Simulation summary

crystal & space group & system & theory & result \\
\hline
BaCa$_6$O(PO$_4$)$_4$ & R$\bar{3}$m, no. 166 & (01$\bar{1}$2) surface, terminated by 2 O over Ca, from the bulk band edges & HSE06 hybrid DFT & ionization energy 5.90 eV \\
Ca4Nb2O9 & P21/c & interstitial H & HSE06 hybrid DFT & transition level above valence band (+1/-1) 4.28 eV; transition level below conduction band (+1/-1) 0.67 eV \\